First-principles data

amorphous Al$_{2}$O$_{3}$ sandwiched between Mo(110) electrodes with 6.2 additional O atoms/nm², Mo atom (bonded to 2 O at 2.02 to 2.19 Å and 7 Mo at 2.55 to 3.16 Å; bonded to the added O; in the electrode's outer plane) at interstitial O (1.1 Å outside the electrode's outer plane) in a stack by PBEsol ΔSCF on r2SCAN geometries (remark: atoms' shifts narrowly missed their lab check; one small model of the interface; the stack has a lower, rebuilt form) => Fermi-level-referenced Mo 3d5/2 binding energy (calibrated with one measured line) 228.37 eV, shift in the molybdenum 3d binding energy from its average in the interior of the electrode in the structure without the defect 0.24 eV, initial-state term of the Mo 3d XPS chemical shift, measured from the mean peak position within the electrode of the model without the defect 0.33 eV, final-state (FS) part of the molybdenum 3d photoemission shift from the average line inside the electrode before the defect is introduced -0.09 eV
HfO$_{2}$(001) (monoclinic, clean surface), Mo atom (bonded to 6 C) of intact adsorbed Mo(CO)6, adsorbed at an areal density of 0.95/nm² by PBEsol ΔSCF on r2SCAN+rVV10 geometries (remark: its lab check passed, but had no case like this; the surface is metastable, as it has a lower form; its calibration, in a metal, may not carry over; a bond of the surface opens; less sure for a transition metal in a compound) => Mo 3d5/2 core ionization energy (relative to the vacuum level of the surface with no adsorbate, calibrated using one experimental peak) 233.31 eV
clean (110) surface of molybdenum, surface Mo atom (bonded to 10 Mo, and to 2 Cl of the adsorbate; 0.1 Å above the adsorbate-free surface's top heavy atom) beside reacted WCl6 (split into Cl2W (on Mo) and 4 × Cl (on Mo)), adsorbed at an areal density of 0.89/nm² by RPBE ΔSCF on r2SCAN+rVV10 geometries (remark: its lab check passed, but had no case like this; other products may be lower) => Mo 3d5/2 core-level binding energy relative to E$_{F}$ (calibrated against one experimental peak) 227.83 eV, Mo 3d5/2 BE shift from the substrate signal -0.06 eV
W(110), with half a layer of O in threefold hollows (2×1), Mo atom (in C5MoO5; bonded to 5 C, and to O of the surface) of reacted Mo(CO)6 (split into C5MoO5 (on O) and CO (on W)), coverage 0.88 per nm² by PBEsol ΔSCF on r2SCAN+rVV10 geometries (remark: its lab check passed, but had no case like this; its calibration, in a metal, may not carry over; other products may be lower; less sure for a transition metal in a compound) => Mo 3d5/2 core-level binding energy relative to E$_{F}$ (calibrated against one experimental peak) 228.04 eV
trimethylsilylated α-cristobalite SiO$_{2}$(101) (2.4 OSiMe3/nm², 2.4 OH/nm²), Mo atom (in a molecule with no bond to the surface; bonded to 4 N) of intact adsorbed Mo(NtBu)2(NMe2)2, adsorbed at an areal density of 0.61/nm² by PBEsol ΔSCF on r2SCAN+rVV10 geometries (remark: its lab check passed, but had no case like this; one of several forms of this termination; its calibration, in a metal, may not carry over; less sure for a transition metal in a compound) => Mo 3d5/2 core ionization energy (relative to the vacuum level of the surface with no adsorbate, calibrated using one experimental peak) 234.18 eV